## La6Al3S14 [P3]
r2SCAN meta-GGA results
elastic shear modulus: 27 GPa
Young's modulus (Y): 71 GPa

## Sc3GeN2 [P63/mmc, No. 194]
r2SCAN meta-GGA results
elastic shear modulus: 109 GPa
Young's modulus (Y): 263 GPa

## 8H-ZnS
r2SCAN meta-GGA results
elastic shear modulus: 36 GPa
Young's modulus (Y): 93 GPa
experiment: ZnS (phase not stated): Young's modulus = 75 GPa (single crystal); ZnS (β, F-43m): shear modulus = 31.2 GPa

## Hf5Si3 [P63/mcm, No. 193]
r2SCAN meta-GGA results
elastic shear modulus: 96 GPa
Young's modulus (Y): 236 GPa